Calculated properties

α-Al2O3 (R-3c), C on O's site next to Cl on O's site, charge +1 / DFT (r2SCAN) (remark: such values missed their lab check, which had only other elements) / ΔE_B(Al 2p) w.r.t. perfect bulk (initial-state approx., 1 atom, 3.7 Å from defect center): 0.75 eV
AlN, C–vacancy complex (C_N–v_N), charge state 0 / DFT (r2SCAN) (remark: such values missed their lab check, which had only other elements) / ΔE_B(Al 2p) w.r.t. perfect bulk (initial-state approx., 1 atom, 1.2 Å from defect center): -0.12 eV / ΔE_B(Al 2p) w.r.t. perfect bulk (initial-state approx., 1 atom, 2.0 Å from defect center): 0.74 eV / Al 2p binding-energy shift from the defect-free crystal in the initial-state approximation (average of 2 atoms 2.5 Å from the defect center): -0.65 eV / Al 2p binding-energy shift from the defect-free crystal in the initial-state approximation (average of 2 atoms 3.0 Å from the defect center): 0.65 eV / ΔE_B(Al 2p) w.r.t. perfect bulk (initial-state approx., 1 atom, 3.3 Å from defect center): -0.42 eV / ΔE_B(Al 2p) w.r.t. perfect bulk (initial-state approx., 1 atom, 4.4 Å from defect center): 0.09 eV